First-principles data

r2SCAN gives an O atom (neighbours Ga at 1.88 Å (which has 4 O), Zn at 2.14 Å (4 O), In at 2.14 Å (5 O), In at 2.18 Å (6 O); 2.6 Å from the defect) at an O vacancy (charge 0; the missing O was bonded to 2 In and 2 Zn; nearest metals Zn at 1.4 Å, Zn at 1.5 Å, In at 2.4 Å, In at 2.6 Å and Zn at 3.6 Å) in amorphous In-Ga-Zn-O (In:Ga:Zn = 3:1:1) (remark: such values missed their lab check; a learned potential made the glass) a ¹⁷O C_Q of 3.17 MHz and an asymmetry parameter η of the electric field gradient tensor of 0.70.
LAK on r²SCAN geometries predicts that an O atom (bonded to 2 In and 1 Ga at 1.84 to 2.21 Å) in amorphous In-Ga-Zn-O (In:Ga:Zn = 5:1:6) (pristine structure from quench run 7) (remark: such values missed their lab check; a learned potential made the glass) has a ¹⁷O C_Q of -5.20 MHz.